Relaxed structures from a DFT study of the reaction CoCp(CO)2 → Co(C5H5)(CO)* + CO* (dissociative adsorption) on bare Pt(111)

They can include metastable forms and reference structures, such as a clean host or a free molecule. Learned potentials proposed many of the starting structures, and made any amorphous part.

A slab (C7CoH5O2Pt64), relaxed in r2SCAN+rVV10 with the first 32 atoms held:
79
Lattice="11.1024 0 0 -5.5512 9.615 0 0 0 25" pbc="T T F"
Pt 0 1.603 6
Pt 2.776 1.603 6
Pt 5.551 1.603 6
Pt 8.327 1.603 6
Pt -1.388 4.006 6
Pt 1.388 4.006 6
Pt 4.163 4.006 6
Pt 6.939 4.006 6
Pt -2.776 6.41 6
Pt 0 6.41 6
Pt 2.776 6.41 6
Pt 5.551 6.41 6
Pt -4.163 8.814 6
Pt -1.388 8.814 6
Pt 1.388 8.814 6
Pt 4.163 8.814 6
Pt 1.388 0.801 8.266
Pt 4.163 0.801 8.266
Pt 6.939 0.801 8.266
Pt 9.715 0.801 8.266
Pt 0 3.205 8.266
Pt 2.776 3.205 8.266
Pt 5.551 3.205 8.266
Pt 8.327 3.205 8.266
Pt -1.388 5.609 8.266
Pt 1.388 5.609 8.266
Pt 4.163 5.609 8.266
Pt 6.939 5.609 8.266
Pt -2.776 8.012 8.266
Pt 0 8.012 8.266
Pt 2.776 8.012 8.266
Pt 5.551 8.012 8.266
Pt 0.007 0.004 10.502
Pt 5.569 0.014 10.501
Pt 8.335 0.004 10.495
Pt -1.381 2.407 10.503
Pt 1.398 2.409 10.499
Pt 4.179 2.42 10.508
Pt 6.945 2.444 10.547
Pt 0.005 4.822 10.495
Pt 2.797 4.812 10.507
Pt 8.315 4.8 10.548
Pt -1.382 7.215 10.494
Pt 1.409 7.221 10.501
Pt 4.202 7.196 10.546
Pt 6.928 7.203 10.548
Pt -2.76 9.612 10.496
Pt 5.578 4.823 10.568
Pt 0.027 1.616 12.787
Pt 2.796 1.608 12.773
Pt 5.573 1.583 12.788
Pt 8.363 1.59 12.786
Pt -1.323 4.017 12.775
Pt 1.404 4.02 12.772
Pt 4.16 4.005 12.788
Pt 0.032 6.431 12.792
Pt 2.77 6.439 12.787
Pt -2.696 6.455 12.773
Pt -1.354 8.83 12.792
Pt 1.413 8.828 12.799
Pt 4.172 8.85 12.784
Pt -4.121 8.861 12.775
Pt 7.012 3.987 12.989
Pt 5.571 6.48 12.989
C 7.244 4.256 14.936
C 5.902 6.542 14.939
Co 5.424 4.723 15.063
H 3.87 2.207 15.33
H 2.47 4.504 15.3
O 8.158 4.141 15.661
O 6.239 7.394 15.67
C 4.147 3.125 15.829
C 3.408 4.34 15.81
C 5.313 3.334 16.61
C 4.119 5.298 16.577
H 3.824 6.324 16.734
H 6.087 2.604 16.792
C 5.306 4.681 17.08
H 6.062 5.152 17.688

A slab (C7CoH5O2Pt64), relaxed in r2SCAN+rVV10 with the first 32 atoms held:
79
Lattice="11.1024 0 0 -5.5512 9.615 0 0 0 25" pbc="T T F"
Pt 0 1.602 6
Pt 2.776 1.602 6
Pt 5.551 1.602 6
Pt 8.327 1.602 6
Pt -1.388 4.006 6
Pt 1.388 4.006 6
Pt 4.163 4.006 6
Pt 6.939 4.006 6
Pt -2.776 6.41 6
Pt 0 6.41 6
Pt 2.776 6.41 6
Pt 5.551 6.41 6
Pt -4.163 8.814 6
Pt -1.388 8.814 6
Pt 1.388 8.814 6
Pt 4.163 8.814 6
Pt 1.388 0.801 8.266
Pt 4.163 0.801 8.266
Pt 6.939 0.801 8.266
Pt 9.715 0.801 8.266
Pt 0 3.205 8.266
Pt 2.776 3.205 8.266
Pt 5.551 3.205 8.266
Pt 8.327 3.205 8.266
Pt -1.388 5.609 8.266
Pt 1.388 5.609 8.266
Pt 4.163 5.609 8.266
Pt 6.939 5.609 8.266
Pt -2.776 8.012 8.266
Pt 0 8.012 8.266
Pt 2.776 8.012 8.266
Pt 5.551 8.012 8.266
Pt -0.002 0.011 10.495
Pt 2.778 0.011 10.495
Pt 5.554 0.004 10.492
Pt 8.324 0.004 10.492
Pt -1.394 2.422 10.498
Pt 1.388 2.417 10.503
Pt 4.169 2.422 10.498
Pt 6.939 2.446 10.505
Pt -2.777 4.843 10.55
Pt 0.001 4.823 10.506
Pt 2.774 4.823 10.507
Pt 5.552 4.843 10.55
Pt 1.388 7.224 10.5
Pt -1.424 7.206 10.554
Pt 4.199 7.206 10.555
Pt 6.939 7.205 10.569
Pt 0.002 1.637 12.787
Pt 2.773 1.637 12.787
Pt 5.547 1.613 12.774
Pt 8.331 1.613 12.774
Pt -1.367 4.013 12.785
Pt 1.388 4.027 12.798
Pt 4.142 4.014 12.784
Pt 6.939 3.973 12.795
Pt 0.038 6.435 12.794
Pt 2.737 6.435 12.794
Pt 1.387 8.839 12.8
Pt -4.163 8.887 12.756
Pt -1.362 8.877 12.777
Pt 4.136 8.877 12.777
Pt -2.707 6.46 12.976
Pt 5.481 6.462 12.976
C -2.832 6.802 14.917
C 5.608 6.81 14.916
Co 6.934 5.476 15.031
H 5.569 2.848 15.318
H 8.259 2.825 15.311
O -2.273 7.522 15.655
O 5.054 7.537 15.651
C 6.21 3.564 15.812
C 7.632 3.553 15.807
C 5.783 4.679 16.579
C 8.082 4.661 16.57
H -1.99 4.935 16.735
H 4.759 4.97 16.75
C 6.94 5.367 17.054
H 6.949 6.265 17.652

A slab (C7CoH5O2Pt64), relaxed in r2SCAN+rVV10 with the first 32 atoms held:
79
Lattice="11.1024 0 0 -5.5512 9.615 0 0 0 25" pbc="T T F"
Pt 0 1.603 6
Pt 2.776 1.603 6
Pt 5.551 1.603 6
Pt 8.327 1.603 6
Pt -1.388 4.006 6
Pt 1.388 4.006 6
Pt 4.163 4.006 6
Pt 6.939 4.006 6
Pt -2.776 6.41 6
Pt 0 6.41 6
Pt 2.776 6.41 6
Pt 5.551 6.41 6
Pt -4.163 8.814 6
Pt -1.388 8.814 6
Pt 1.388 8.814 6
Pt 4.163 8.814 6
Pt 1.388 0.801 8.266
Pt 4.163 0.801 8.266
Pt 6.939 0.801 8.266
Pt 9.715 0.801 8.266
Pt 0 3.205 8.266
Pt 2.776 3.205 8.266
Pt 5.551 3.205 8.266
Pt 8.327 3.205 8.266
Pt -1.388 5.609 8.266
Pt 1.388 5.609 8.266
Pt 4.163 5.609 8.266
Pt 6.939 5.609 8.266
Pt -2.776 8.012 8.266
Pt 0 8.012 8.266
Pt 2.776 8.012 8.266
Pt 5.551 8.012 8.266
Pt 2.762 0.006 10.491
Pt 5.531 0.031 10.517
Pt 8.306 0.004 10.496
Pt 11.085 0.01 10.508
Pt 1.373 2.416 10.503
Pt 4.155 2.434 10.533
Pt 6.907 2.424 10.515
Pt 9.694 2.419 10.502
Pt -0.015 4.824 10.495
Pt 8.286 4.81 10.522
Pt -1.41 7.224 10.495
Pt 1.376 7.218 10.491
Pt 6.903 7.209 10.544
Pt 2.791 4.8 10.563
Pt 5.521 4.842 10.6
Pt 4.163 7.211 10.556
Pt -0.044 1.633 12.793
Pt 2.713 1.604 12.775
Pt 5.513 1.58 12.838
Pt 8.299 1.62 12.772
Pt -1.42 4.034 12.791
Pt 1.299 4.034 12.785
Pt 6.943 4.011 12.833
Pt -2.762 6.438 12.784
Pt -0.043 6.439 12.797
Pt 2.671 6.465 12.79
Pt -1.42 8.835 12.795
Pt 1.338 8.835 12.796
Pt -4.173 8.88 12.78
Pt 4.096 8.883 12.786
Pt 4.066 4.018 12.953
Pt 5.519 6.472 12.954
Co 5.694 3.063 14.843
C 5.553 6.688 14.768
C 3.934 3.707 14.904
H 8.453 2.221 15.258
C 7.519 2.461 15.75
O 3.084 3.902 15.688
H 6.45 0.503 15.783
O 5.574 6.816 15.906
C 6.47 1.549 16.051
H 7.689 4.667 16.076
C 7.121 3.757 16.197
C 5.435 2.267 16.707
C 5.85 3.636 16.81
H 4.492 1.865 17.041
H 5.269 4.439 17.235

A slab (C7CoH5O2Pt64), relaxed in r2SCAN+rVV10 with the first 32 atoms held:
79
Lattice="11.1024 0 0 -5.5512 9.615 0 0 0 25" pbc="T T F"
Pt 0 1.603 6
Pt 2.776 1.603 6
Pt 5.551 1.603 6
Pt 8.327 1.603 6
Pt -1.388 4.006 6
Pt 1.388 4.006 6
Pt 4.163 4.006 6
Pt 6.939 4.006 6
Pt -2.776 6.41 6
Pt 0 6.41 6
Pt 2.776 6.41 6
Pt 5.551 6.41 6
Pt -4.163 8.814 6
Pt -1.388 8.814 6
Pt 1.388 8.814 6
Pt 4.163 8.814 6
Pt 1.388 0.801 8.266
Pt 4.163 0.801 8.266
Pt 6.939 0.801 8.266
Pt 9.715 0.801 8.266
Pt 0 3.205 8.266
Pt 2.776 3.205 8.266
Pt 5.551 3.205 8.266
Pt 8.327 3.205 8.266
Pt -1.388 5.609 8.266
Pt 1.388 5.609 8.266
Pt 4.163 5.609 8.266
Pt 6.939 5.609 8.266
Pt -2.776 8.012 8.266
Pt 0 8.012 8.266
Pt 2.776 8.012 8.266
Pt 5.551 8.012 8.266
Pt 0.018 0.011 10.508
Pt 2.796 0.004 10.495
Pt 5.572 0.031 10.517
Pt 8.341 0.006 10.491
Pt -1.373 2.417 10.503
Pt 1.409 2.419 10.502
Pt 4.196 2.424 10.515
Pt 6.948 2.435 10.534
Pt 0.016 4.825 10.495
Pt 2.818 4.81 10.522
Pt -1.375 7.219 10.491
Pt 1.411 7.224 10.495
Pt 4.2 7.209 10.544
Pt 5.582 4.843 10.6
Pt 8.312 4.801 10.563
Pt -4.163 7.211 10.555
Pt 0.045 1.633 12.793
Pt 2.805 1.621 12.771
Pt 5.59 1.58 12.839
Pt 8.391 1.604 12.775
Pt -1.297 4.034 12.784
Pt 1.421 4.034 12.791
Pt 4.16 4.011 12.834
Pt 0.044 6.439 12.797
Pt 2.764 6.439 12.785
Pt -2.669 6.465 12.789
Pt -1.338 8.836 12.796
Pt 1.422 8.835 12.795
Pt -4.094 8.884 12.785
Pt 4.175 8.88 12.781
Pt 7.039 4.019 12.952
Pt 5.586 6.472 12.954
Co 5.41 3.065 14.842
C 5.542 6.69 14.767
C 7.171 3.714 14.902
H 2.661 2.198 15.255
C 3.592 2.448 15.749
O 8.016 3.915 15.69
H 4.678 0.5 15.78
O 5.516 6.818 15.905
C 4.649 1.545 16.049
H 3.402 4.652 16.073
C 3.978 3.747 16.196
C 5.676 2.272 16.706
C 5.251 3.638 16.808
H 6.622 1.878 17.04
H 5.824 4.447 17.231

A slab (C7CoH5O2Pt64), relaxed in r2SCAN+rVV10 with the first 32 atoms held:
79
Lattice="11.1024 0 0 -5.5512 9.615 0 0 0 25" pbc="T T F"
Pt 0 1.603 6
Pt 2.776 1.603 6
Pt 5.551 1.603 6
Pt 8.327 1.603 6
Pt -1.388 4.006 6
Pt 1.388 4.006 6
Pt 4.163 4.006 6
Pt 6.939 4.006 6
Pt -2.776 6.41 6
Pt 0 6.41 6
Pt 2.776 6.41 6
Pt 5.551 6.41 6
Pt -4.163 8.814 6
Pt -1.388 8.814 6
Pt 1.388 8.814 6
Pt 4.163 8.814 6
Pt 1.388 0.801 8.266
Pt 4.163 0.801 8.266
Pt 6.939 0.801 8.266
Pt 9.715 0.801 8.266
Pt 0 3.205 8.266
Pt 2.776 3.205 8.266
Pt 5.551 3.205 8.266
Pt 8.327 3.205 8.266
Pt -1.388 5.609 8.266
Pt 1.388 5.609 8.266
Pt 4.163 5.609 8.266
Pt 6.939 5.609 8.266
Pt -2.776 8.012 8.266
Pt 0 8.012 8.266
Pt 2.776 8.012 8.266
Pt 5.551 8.012 8.266
Pt 5.544 0.042 10.535
Pt 8.315 0.006 10.5
Pt 11.09 0.001 10.51
Pt 1.377 2.406 10.501
Pt 4.165 2.4 10.521
Pt 9.698 2.404 10.503
Pt -0.026 4.813 10.498
Pt 2.761 4.808 10.489
Pt -1.426 7.208 10.503
Pt 1.372 7.23 10.484
Pt 6.91 7.202 10.545
Pt -2.79 9.611 10.501
Pt 6.917 2.44 10.56
Pt 5.55 4.812 10.573
Pt 8.28 4.788 10.562
Pt 4.181 7.19 10.55
Pt -0.021 1.611 12.799
Pt 2.726 1.604 12.788
Pt 8.352 1.587 12.789
Pt -1.381 4.004 12.791
Pt 1.344 4.009 12.789
Pt 4.055 4.012 12.758
Pt -2.748 6.432 12.786
Pt -0.019 6.426 12.773
Pt 2.688 6.423 12.774
Pt -4.176 8.846 12.796
Pt -1.402 8.831 12.782
Pt 1.363 8.813 12.793
Pt 4.118 8.847 12.789
Pt 5.52 1.585 12.931
Pt 5.453 6.466 12.95
Pt 6.946 4.012 13.07
C 6.159 2.724 14.409
Co 7.106 5.918 14.881
C 5.248 6.105 14.886
H -1.124 5.96 15.274
O 6.116 2.664 15.581
O 4.343 6.076 15.63
C -2.082 5.993 15.772
H -2.561 8.177 15.794
H 8.546 3.836 16.092
C -2.833 7.169 16.069
C 8.276 4.871 16.23
C 7.084 6.771 16.743
C 7.082 5.344 16.84
H 6.296 7.427 17.077
H 6.297 4.731 17.252

A slab (C7CoH5O2Pt64), relaxed in r2SCAN+rVV10 with the first 32 atoms held:
79
Lattice="11.1024 0 0 -5.5512 9.615 0 0 0 25" pbc="T T F"
Pt 0 1.602 6
Pt 2.776 1.602 6
Pt 5.551 1.602 6
Pt 8.327 1.602 6
Pt -1.388 4.006 6
Pt 1.388 4.006 6
Pt 4.163 4.006 6
Pt 6.939 4.006 6
Pt -2.776 6.41 6
Pt 0 6.41 6
Pt 2.776 6.41 6
Pt 5.551 6.41 6
Pt -4.163 8.814 6
Pt -1.388 8.814 6
Pt 1.388 8.814 6
Pt 4.163 8.814 6
Pt 1.388 0.801 8.266
Pt 4.163 0.801 8.266
Pt 6.939 0.801 8.266
Pt 9.715 0.801 8.266
Pt 0 3.205 8.266
Pt 2.776 3.205 8.266
Pt 5.551 3.205 8.266
Pt 8.327 3.205 8.266
Pt -1.388 5.609 8.266
Pt 1.388 5.609 8.266
Pt 4.163 5.609 8.266
Pt 6.939 5.609 8.266
Pt -2.776 8.012 8.266
Pt 0 8.012 8.266
Pt 2.776 8.012 8.266
Pt 5.551 8.012 8.266
Pt 0.011 0.018 10.504
Pt 2.789 0.008 10.497
Pt 5.57 0.011 10.501
Pt 8.347 0.031 10.506
Pt -1.375 2.432 10.542
Pt 1.405 2.415 10.506
Pt 4.18 2.425 10.497
Pt 6.949 2.429 10.512
Pt -2.753 4.814 10.545
Pt 2.789 4.821 10.502
Pt -1.375 7.227 10.492
Pt 1.414 7.219 10.488
Pt 4.2 7.211 10.548
Pt 6.929 7.213 10.547
Pt -0.016 4.803 10.554
Pt 5.588 4.84 10.573
Pt 0.055 1.618 12.791
Pt 2.813 1.627 12.797
Pt 5.561 1.612 12.777
Pt 8.35 1.593 12.812
Pt 1.459 4.03 12.792
Pt 4.177 3.995 12.793
Pt 6.969 3.987 12.847
Pt 2.777 6.435 12.791
Pt -2.704 6.482 12.764
Pt 0.059 6.479 12.778
Pt 1.422 8.834 12.786
Pt -4.106 8.882 12.784
Pt -1.348 8.854 12.795
Pt 4.177 8.871 12.783
Pt -1.297 4.059 12.945
Pt 5.592 6.433 12.964
Co 8.245 3.085 14.845
C 5.61 6.446 14.787
C -1.498 4.371 14.887
H 6.299 0.974 15.263
O -0.945 5.061 15.658
C 6.937 1.692 15.76
H 5.645 3.504 15.88
O 5.633 6.432 15.932
H 8.858 0.57 15.992
C 6.587 3.027 16.103
C 8.288 1.472 16.163
C 7.705 3.629 16.74
C 8.756 2.655 16.786
H 7.765 4.645 17.097
H -1.355 2.817 17.179
